## the reaction SiCl2CH2CHCH2* → CH2CHCH2* + SiCl2* on CoSi2(110)
non-spin-polarized r2SCAN+rVV10//rev-vdW-DF2 results
remark: the same calculation in rev-vdW-DF2 missed its lab check; these minima needn't be the lowest
activation barrier of the forward step, referenced to the local minimum just before the saddle point: 0.876 eV
reverse barrier height measured from the first local minimum past the saddle point: 0.029 eV